Calculated properties

DFT-HSE06 gives a substitutional magnesium impurity at the hafnium site paired with a missing oxygen atom in m-HfO<sub>2</sub> (in its lowest form at each charge) (remark: not checked against measurements) an algebraically smallest eigenvalue of P<sub>ij</sub>, the elastic dipole tensor, in the 0 charge state (positive if the crystal expands) of -6.1 eV, an intermediate eigenvalue of the elastic dipole tensor in charge state 0 (positive for lattice expansion) of -3.0 eV and a maximum eigenvalue of the elastic dipole tensor P<sub>ij</sub> for q = 0 (positive = expansive) of 1.5 eV.
DFT-HSE06 gives a substitutional boron impurity at the carbon site paired with a substitutional boron impurity at the carbon site in 4H-SiC in P6<sub>3</sub>mc (in its lowest form at each charge) (remark: not checked against measurements) a lowest principal elastic dipole moment at charge -1 and E<sub>F</sub> = E<sub>v</sub> (positive sign: defect expands the lattice) of 4.0 eV, an intermediate principal value of the force dipole tensor (elastic dipole, positive for dilation of the crystal) in the -1 charge state, E<sub>F</sub> at the valence band top of 17.2 eV and a highest principal component of the elastic dipole tensor, P<sub>max</sub> (charge state -1, Fermi level at the valence band maximum, positive for expansion of the host) of 20.9 eV.
DD-r2SCAN gives a missing zinc atom in InGaZnO<sub>4</sub> in P2/m (with its cations ordered, in its lowest form at each charge) (remark: not checked against measurements) a lowest principal elastic dipole moment at charge -2 and E<sub>F</sub> = E<sub>v</sub> (positive sign: defect expands the lattice) of -6.8 eV, an intermediate principal value of the force dipole tensor (elastic dipole, positive for dilation of the crystal) in the -2 charge state, E<sub>F</sub> at the valence band top of 2.4 eV and a highest principal component of the elastic dipole tensor, P<sub>max</sub> (charge state -2, Fermi level at the valence band maximum, positive for expansion of the host) of 4.4 eV.
DFT-r2SCAN predicts that interstitial N in HfZrO4 in Pc (an ordered alloy, in the lowest form on its migration path) (remark: a rival form or path lies close; not checked against measurements) has a lowest principal elastic dipole moment at charge +3 and E<sub>F</sub> = E<sub>v</sub> (positive sign: defect expands the lattice) of 6.5 eV, an intermediate principal value of the force dipole tensor (elastic dipole, positive for dilation of the crystal) in the +3 charge state, E<sub>F</sub> at the valence band top of 15.6 eV and a highest principal component of the elastic dipole tensor, P<sub>max</sub> (charge state +3, Fermi level at the valence band maximum, positive for expansion of the host) of 17.6 eV.
DFT-HSE06 gives a substitutional copper atom in Si (in its lowest form at each charge) (remark: the spin is unsure) a lowest principal elastic dipole moment at charge +1 and E<sub>F</sub> = E<sub>v</sub> (positive sign: defect expands the lattice) of -6.7 eV, an intermediate principal value of the force dipole tensor (elastic dipole, positive for dilation of the crystal) in the +1 charge state, E<sub>F</sub> at the valence band top of -6.7 eV and a highest principal component of the elastic dipole tensor, P<sub>max</sub> (charge state +1, Fermi level at the valence band maximum, positive for expansion of the host) of 8.4 eV.
DFT-r2SCAN gives a substitutional aluminum impurity at the titanium site paired with a missing titanium atom in C54 TiSi<sub>2</sub> in Fddd (in the lowest form on its migration path) (remark: a rival form or path lies close; not checked against measurements) a minimum principal component of the elastic dipole tensor (positive = expansive) of -6.8 eV, a P<sub>2</sub>, elastic dipole tensor eigenvalue with P<sub>1</sub> ≤ P<sub>2</sub> ≤ P<sub>3</sub> (positive for expansion) of -0.7 eV and a highest principal component of the elastic dipole tensor, P<sub>max</sub> (positive for expansion of the host) of 2.0 eV.
DD-r2SCAN gives a substitutional rhodium impurity at the indium site in bixbyite In<sub>2</sub>O<sub>3</sub> in Ia-3 (in its lowest form at each charge) (remark: the supercell may bias an open shell's anisotropy; not checked against measurements) a lowest principal elastic dipole moment at charge +1 and E<sub>F</sub> = E<sub>v</sub> (positive sign: defect expands the lattice) of -8.6 eV, an intermediate principal value of the force dipole tensor (elastic dipole, positive for dilation of the crystal) in the +1 charge state, E<sub>F</sub> at the valence band top of -7.4 eV and a highest principal component of the elastic dipole tensor, P<sub>max</sub> (charge state +1, Fermi level at the valence band maximum, positive for expansion of the host) of -6.2 eV.
DFT-HSE06 predicts that interstitial gallium in AlN (in the lowest form on its migration path) (remark: a rival form or path lies close; not checked against measurements) has a lowest principal elastic dipole moment at charge +3 and E<sub>F</sub> = E<sub>v</sub> (positive sign: defect expands the lattice) of 4.6 eV, an intermediate principal value of the force dipole tensor (elastic dipole, positive for dilation of the crystal) in the +3 charge state, E<sub>F</sub> at the valence band top of 7.0 eV and a highest principal component of the elastic dipole tensor, P<sub>max</sub> (charge state +3, Fermi level at the valence band maximum, positive for expansion of the host) of 29.6 eV.
DD-r2SCAN gives an oxygen interstitial in MgO (in its lowest form at each charge) (remark: not checked against measurements) an algebraically smallest eigenvalue of P<sub>ij</sub>, the elastic dipole tensor, in the 0 charge state (positive if the crystal expands) of 11.2 eV, an intermediate eigenvalue of the elastic dipole tensor in charge state 0 (positive for lattice expansion) of 11.2 eV and a maximum eigenvalue of the elastic dipole tensor P<sub>ij</sub> for q = 0 (positive = expansive) of 22.6 eV.
DFT-r2SCAN predicts that a substitutional magnesium impurity at the copper site in θ-CuAl<sub>2</sub> in I4/mcm (remark: not checked against measurements) has a minimum principal component of the elastic dipole tensor (positive = expansive) of 8.3 eV, a P<sub>2</sub>, elastic dipole tensor eigenvalue with P<sub>1</sub> ≤ P<sub>2</sub> ≤ P<sub>3</sub> (positive for expansion) of 8.3 eV and a highest principal component of the elastic dipole tensor, P<sub>max</sub> (positive for expansion of the host) of 9.6 eV.
DFT-PBEsol predicts that interstitial oxygen in AlAs (in the lowest form on its migration path) (remark: a rival form or path lies close; not checked against measurements) has an algebraically smallest eigenvalue of P<sub>ij</sub>, the elastic dipole tensor, in the 0 charge state (positive if the crystal expands) of 2.2 eV, an intermediate eigenvalue of the elastic dipole tensor in charge state 0 (positive for lattice expansion) of 2.6 eV and a maximum eigenvalue of the elastic dipole tensor P<sub>ij</sub> for q = 0 (positive = expansive) of 11.4 eV.
RPBE gives Ga on Co's site next to a vacancy of Co in fluorite-type CoSi2 in Fm-3m (in the lowest form on its migration path) (remark: not checked against measurements) a minimum principal component of the elastic dipole tensor (positive = expansive) of 4.4 eV, a P<sub>2</sub>, elastic dipole tensor eigenvalue with P<sub>1</sub> ≤ P<sub>2</sub> ≤ P<sub>3</sub> (positive for expansion) of 6.8 eV and a highest principal component of the elastic dipole tensor, P<sub>max</sub> (positive for expansion of the host) of 7.5 eV.
DFT-HSE06 gives a substitutional gallium impurity at the germanium site in rutile GeO<sub>2</sub> in P4<sub>2</sub>/mnm (in its lowest form at each charge) (remark: the supercell may bias an open shell's anisotropy; not checked against measurements) an algebraically smallest eigenvalue of P<sub>ij</sub>, the elastic dipole tensor, in the 0 charge state (positive if the crystal expands) of 4.2 eV, an intermediate eigenvalue of the elastic dipole tensor in charge state 0 (positive for lattice expansion) of 7.2 eV and a maximum eigenvalue of the elastic dipole tensor P<sub>ij</sub> for q = 0 (positive = expansive) of 8.0 eV.
DFT-HSE06 predicts that a substitutional fluorine impurity at the oxygen site paired with a missing nitrogen atom in sinoite (Si<sub>2</sub>N<sub>2</sub>O) (in its lowest form at each charge) (remark: not checked against measurements) has a lowest principal elastic dipole moment at charge -2 and E<sub>F</sub> = E<sub>v</sub> (positive sign: defect expands the lattice) of -12.7 eV, an intermediate principal value of the force dipole tensor (elastic dipole, positive for dilation of the crystal) in the -2 charge state, E<sub>F</sub> at the valence band top of 1.6 eV and a highest principal component of the elastic dipole tensor, P<sub>max</sub> (charge state -2, Fermi level at the valence band maximum, positive for expansion of the host) of 10.9 eV.
DFT-r2SCAN predicts that a substitutional manganese impurity at the silicon site in zinc-blende SiGe (an ordered alloy, in its lowest form at each charge) (remark: not checked against measurements) has an algebraically smallest eigenvalue of P<sub>ij</sub>, the elastic dipole tensor, in the 0 charge state (positive if the crystal expands) of -0.1 eV, an intermediate eigenvalue of the elastic dipole tensor in charge state 0 (positive for lattice expansion) of -0.1 eV and a maximum eigenvalue of the elastic dipole tensor P<sub>ij</sub> for q = 0 (positive = expansive) of 6.7 eV.
DFT-HSE06 predicts that Al on Si's site next to a vacancy of N in beta-Si3N4 in P63/m (in its lowest form at each charge) (remark: not checked against measurements) has an algebraically smallest eigenvalue of P<sub>ij</sub>, the elastic dipole tensor, in the 0 charge state (positive if the crystal expands) of -4.2 eV, an intermediate eigenvalue of the elastic dipole tensor in charge state 0 (positive for lattice expansion) of -0.2 eV and a maximum eigenvalue of the elastic dipole tensor P<sub>ij</sub> for q = 0 (positive = expansive) of 3.4 eV.